Cu2GaAlS4 in I-4 by r2SCAN → band center of the strongest IR absorption 433 1/cm, infrared intensity IIR of the strongest IR-active phonon 799 km/mol, infrared intensity sum 2272 km/mol, highest infrared-active longitudinal optical mode frequency 469 1/cm
Nd3MnAlS7 in P63 by r2SCAN and HSE06 → band center of the strongest IR absorption 205 1/cm, infrared intensity IIR of the strongest IR-active phonon 839 km/mol, infrared intensity sum 6154 km/mol, highest infrared-active longitudinal optical mode frequency 496 1/cm